Computed values

In-Ga-O in the amorphous phase (In:Ga at. ratio 1:5), Ga atom (bonded to 4 O; 3.34 Å from the defect) at interstitial H (charge -1; as a hydroxyl; nearest metals Ga at 2.3 Å, Ga at 2.5 Å, Ga at 2.6 Å, Ga at 2.7 Å and Ga at 2.7 Å) by r²SCAN (remark: not checked against measurements; a learned potential made the glass; metals trap two of the electrons, and in HSE06 such forms are almost never as stable as charge +1; includes a lasting rearrangement of the glass; without the cell's charged background, about 0.2 eV higher per unit of positive charge; with the core hole its sign may differ) => initial-state Ga 1s core-level binding energy shift relative to the Ga average in the defect-free film 0.38 eV, initial-state chemical shift of the Ga 1s XPS binding energy from the same atom's defect-free value -0.10 eV